First-principles data

crystal & symmetry & functional & largest linear electro-optic coefficient [pm/V] & maximum n³r [pm/V] & largest n³r divided by the dielectric constant along the field [pm/V] \\
\hline
Ca2ZnWN4 & Pmn21 & r2SCAN & 1.98 & 23.8 & 2.02 \\
zinc diphosphide (ZnP$_{2}$) & No. 33 & r2SCAN & 2.38 & 66.1 & 6.51 \\
Mg$_{2}$ZrSnO$_{6}$ & No. 146 & r2SCAN & 3.83 & 28.2 & 1.78 \\
Zn$_{2}$GaPN$_{4}$ & No. 82 & r2SCAN & 0.71 & 8.22 & 0.82 \\
La3ScO6 & Cmc21 & r2SCAN & 3.88 & 32.8 & 1.92 \\
tantalum(V) oxide (Ta$_{2}$O$_{5}$) & No. 12 & r²SCAN+rVV10 & 0.00 & 0.00 & 0.00 \\
Li3SbS3 & Pna21 & r2SCAN & 1.97 & 25.2 & 1.51 \\
CaSc$_{2}$HfS$_{6}$ & No. 146 & r2SCAN & 4.68 & 82.6 & 4.30 \\